r2SCAN gives an O atom (bonded to 2 In, 1 Ga and 1 Zn; 3.20 Å from the defect) at interstitial H (charge +1; as a hydroxyl; nearest metals Zn at 2.5 Å, In at 2.6 Å, Zn at 2.6 Å, In at 2.8 Å and In at 3.0 Å) in underdense amorphous InGaZnO₄ of density 4.75 g/cm³ (remark: such values missed their lab check; a learned potential made the glass) a C_Q (e²qQ/h) of ¹⁷O of -1.69 MHz and a quadrupolar asymmetry parameter η_Q of 0.84.
r2SCAN gives an O atom (bonded to 1 In and 2 Ga; 2.77 Å from the defect) at an O vacancy holding one H (charge -1; as H on metal; the missing O was bonded to 1 In and 2 Ga; nearest metals Ga at 1.9 Å, In at 2.5 Å, Ga at 2.7 Å, In at 3.0 Å and In at 3.6 Å) in amorphous In-Ga-Zn-O (In:Ga:Zn = 1:2:1) (remark: such values missed their lab check; a learned potential made the glass; metals trap two of the electrons, and in HSE06 such forms are almost never as stable as charge +1; includes a lasting rearrangement of the glass) a C_Q (e²qQ/h) of ¹⁷O of 4.73 MHz and a quadrupolar asymmetry parameter η_Q of 0.67.
LAK on r2SCAN geometries gives an O atom (neighbours Zn at 1.95 Å (which has 4 O), In at 2.14 Å (6 O), In at 2.17 Å (5 O), In at 2.19 Å (6 O); 2.89 Å from the defect) at an O vacancy holding two H (charge 0; as two H on metals; the missing O was bonded to 2 In and 1 Zn; nearest metals In at 2.1 Å, In at 2.1 Å, Zn at 2.2 Å, In at 3.2 Å and Zn at 3.2 Å) in amorphous In-Ga-Zn-O (In:Ga:Zn = 5:1:3) (remark: such values missed their lab check; a learned potential made the glass) a C_Q (e²qQ/h) of ¹⁷O of -1.80 MHz and a quadrupolar asymmetry parameter η_Q of 0.59.
r2SCAN predicts that an O atom (neighbours In at 2.09 Å (which has 5 O), In at 2.10 Å (6 O), In at 2.10 Å (3 O); 3.03 Å from the defect) at interstitial H (charge -1; as H on metal; nearest metals In at 1.7 Å, In at 3.1 Å, In at 3.2 Å, Ga at 3.4 Å and Ga at 3.5 Å) in amorphous In-Ga-Zn oxide (In:Ga:Zn = 2:2:1) (remark: such values missed their lab check; a learned potential made the glass; usually not the lowest form at this charge; includes a lasting rearrangement of the glass) has a C_Q (e²qQ/h) of ¹⁷O of 4.34 MHz and a quadrupolar asymmetry parameter η_Q of 0.68.
r2SCAN predicts that an O atom (bonded to 3 In and 1 Zn; 2.81 Å from the defect) at an O vacancy holding two H (charge +2; as one H on metal and a hydroxyl; the missing O was bonded to 2 In and 2 Zn; nearest metals Zn at 1.9 Å, In at 2.2 Å, In at 2.2 Å, Zn at 2.6 Å and Zn at 3.5 Å) in amorphous In-Ga-Zn-O (In:Ga:Zn = 2:1:1) (remark: such values missed their lab check; a learned potential made the glass) has a C_Q (e²qQ/h) of ¹⁷O of -1.22 MHz and a quadrupolar asymmetry parameter η_Q of 0.41.
HSE06 on r2SCAN geometries predicts that an O atom (bonded to 3 Ga; 2.86 Å from the defect) at interstitial H (charge -1; as H on metal; nearest metals Ga at 1.6 Å, Ga at 2.1 Å, Ga at 3.0 Å, Ga at 3.1 Å and Zn at 3.3 Å) in amorphous Ga-Zn oxide (Ga:Zn = 5:1) (remark: such values missed their lab check; a learned potential made the glass; usually not the lowest form at this charge; includes a lasting rearrangement of the glass) has a C_Q (e²qQ/h) of ¹⁷O of 6.31 MHz.
r2SCAN predicts that an O atom (bonded to 3 In and 1 Zn at 2.09 to 2.14 Å) in indium zinc oxide (amorphous, 2 In per 1 Zn) (pristine, quenched model 2) (remark: such values missed their lab check; a learned potential made the glass) has a C_Q (e²qQ/h) of ¹⁷O of -2.57 MHz and a quadrupolar asymmetry parameter η_Q of 0.50.
LAK on r2SCAN geometries gives an O atom (bonded to 2 In and 1 Ga; 3.86 Å from the defect) at interstitial H (charge -1; as H on metal; nearest metals In at 1.9 Å, In at 2.2 Å, In at 2.5 Å, In at 3.4 Å and In at 3.6 Å) in amorphous In-Ga-Zn oxide (In:Ga:Zn = 10:1:1) (remark: such values missed their lab check; a learned potential made the glass; usually not the lowest form at this charge; includes a lasting rearrangement of the glass) a C_Q (e²qQ/h) of ¹⁷O of 5.18 MHz.
r2SCAN gives an O atom (bonded to 2 Ga and 1 Zn; 3.44 Å from the defect) at an O vacancy holding two H (charge 0; as two H on metals; the missing O was bonded to 3 Ga; nearest metals Ga at 1.8 Å, Ga at 2.0 Å, Ga at 2.4 Å, Ga at 2.8 Å and Zn at 3.2 Å) in amorphous In-Ga-Zn-O (In:Ga:Zn = 1:4:1) (remark: such values missed their lab check; a learned potential made the glass) a C_Q (e²qQ/h) of ¹⁷O of 5.02 MHz and a quadrupolar asymmetry parameter η_Q of 0.67.
r2SCAN with semicore states predicts that an O atom (bonded to 3 In at 2.10 to 2.14 Å) (the lower in coupling of 2 such) in amorphous In-Ga-Zn-O (In:Ga:Zn = 3:1:1) (pristine, quenched model 3) (remark: such values missed their lab check; a learned potential made the glass) has a C_Q (e²qQ/h) of ¹⁷O of 4.16 MHz.
LAK on r2SCAN geometries gives an O atom (bonded to 2 In and 2 Zn at 1.91 to 2.16 Å) in amorphous In-Ga-Zn-O (In:Ga:Zn = 2:1:2) (pristine, quenched model 3) (remark: such values missed their lab check; a learned potential made the glass) a C_Q (e²qQ/h) of ¹⁷O of 2.31 MHz.
LAK on r2SCAN geometries gives an O atom (bonded to 2 In and 1 Ga; to 1 In, 1 Ga and 2 Zn without the defect; 2.12 Å from the defect) at an O vacancy holding two H (charge +2; as one H on metal and a hydroxyl; the missing O was bonded to 1 In, 1 Ga and 2 Zn; nearest metals Zn at 1.7 Å, Ga at 2.0 Å, Zn at 2.1 Å, In at 3.0 Å and Ga at 3.4 Å) in amorphous In-Ga-Zn oxide (In:Ga:Zn = 3:1:2) (remark: such values missed their lab check; a learned potential made the glass; includes a lasting rearrangement of the glass) a C_Q (e²qQ/h) of ¹⁷O of 4.90 MHz.
r2SCAN with semicore states gives an O atom (bonded to 1 In and 3 Zn at 2.01 to 2.10 Å) in amorphous In-Zn oxide (In:Zn = 1:5) (defect-free, quenched sample 2) (remark: such values missed their lab check; a learned potential made the glass) a C_Q (e²qQ/h) of ¹⁷O of 3.15 MHz.
LAK on r2SCAN geometries predicts that an O atom (bonded to 1 Ga and 3 Zn; 2.72 Å from the defect) at an O vacancy holding two H (charge 0; as two H on metals; the missing O was bonded to 2 In and 1 Ga; nearest metals Ga at 1.8 Å, In at 2.1 Å, Zn at 3.0 Å, In at 3.2 Å and Zn at 3.4 Å) in amorphous In-Ga-Zn-O (In:Ga:Zn = 5:1:6) (remark: such values missed their lab check; a learned potential made the glass; includes a lasting rearrangement of the glass) has a C_Q (e²qQ/h) of ¹⁷O of 3.83 MHz.
HSE06 on r2SCAN geometries gives an O atom (bonded to 3 Ga; to 1 In and 3 Ga without the defect; 3.71 Å from the defect) at an O vacancy (charge +2; the missing O was bonded to 1 In and 2 Ga; nearest metals In at 1.9 Å, Ga at 2.0 Å, Ga at 2.1 Å, In at 3.3 Å and In at 3.4 Å) in indium gallium oxide (amorphous, 1 In per 2 Ga) (remark: such values missed their lab check; a learned potential made the glass; includes a lasting rearrangement of the glass) a C_Q (e²qQ/h) of ¹⁷O of 6.68 MHz.
r2SCAN gives an O atom (bonded to 1 Ga and 2 Zn; 3.41 Å from the defect) at an O vacancy holding two H (charge +2; as one H on metal and a hydroxyl; the missing O was bonded to 3 In; nearest metals In at 2.1 Å, In at 2.5 Å, Zn at 2.8 Å, In at 2.9 Å and Zn at 3.4 Å) in amorphous In-Ga-Zn-O (In:Ga:Zn = 4:2:3) (remark: such values missed their lab check; a learned potential made the glass) a C_Q (e²qQ/h) of ¹⁷O of 4.35 MHz and a quadrupolar asymmetry parameter η_Q of 0.88.